According to r²SCAN, monoclinic lithium cobalt titanium selenide (LiCoTiSe₃) (P2₁/m, #11) has an effective mass of holes in the b direction of 0.88 mₑ, a hole effective mass at 2° from [101] of 1.1 mₑ and a hole effective mass at 18° from [101̄] of 15 mₑ.